We ran rVV10 on Hf5S3Se5Te2 [P3m1] (+3% biaxial strain in the (0001) plane) and found that its atomic volume is 26.9 Å^3/atom.